Simulation summary

crystal  space group  system  functional  remark  result
rutile SnO2  P42/mnm, No. 136  Ga–H defect pair (Ga(Sn)–H(i)), charge 0, Cs symmetry  PBEsol at r²SCAN's lattice  -  d(H–O) at the defect 1.004 Å; H···O distance from the defect H atom to the nearest acceptor it points toward 2.018 Å
Cu segregated to the coincidence interface between Mo(110) and Ti(0001)  -  one solute atom per 1.05 nm², matched at 15:14 surface cells, rotated by 0.4°, Ti strained by 1.4% and -0.6%  DFT-r2SCAN  this method missed its lab check; an idealized interface, with no sites tried inside the Ti; the partner has distorted; may depend strongly on the coverage; the host has moments that may be an artifact  free-surface minus interface segregation energy per solute atom (Rice-Wang, negative = embrittling), with the solute on the Ti fracture surface 0.79 eV; change in work of separation per area for cleavage that leaves the solute on titanium 0.12 J m-2
hydroxylated wurtzite ZnO(0001), with 5.6 bridging OH per nm²  -  Cl atom (in Cl4Ta; bonded to Ta; Cl-Ta 2.33 Å; one of 2 alike) of reacted TaCl5 (split into Cl4Ta (on O and Zn) and Cl (on Zn)), coverage 0.92 per nm²  r²SCAN ΔSCF on r²SCAN+rVV10 geometries  not checked against measurements; the slab has an unscreened polarization field; other products may be lower  Cl 2p3/2 binding energy shift with respect to the mean Cl bonded to Ta in the free TaCl5 molecule (5 atoms) -4.08 eV; initial-state part of the Cl 2p3/2 BE shift, referenced to Cl bonded to Ta in gaseous TaCl5, mean over 5 such atoms -3.19 eV; final-state effect on the Cl 2p3/2 BE shift, referenced to Cl bonded to Ta in the gas-phase TaCl5 molecule (average of 5 such atoms) -0.89 eV
near-interface indium dangling bond (backed by two arsenic atoms and one oxygen atom) in a stack of Al2O3 on indium-terminated InAs(001)  -  0.7 Å into the InAs from interface 2, the lower cation-terminated (001) face of InAs against Al2O3, total charge 0, reaction: In• + H2 → In-H + H  HISS  one path at one site in one model; not checked against measurements  reaction energy at infinite separation of reactants and products 1.93 eV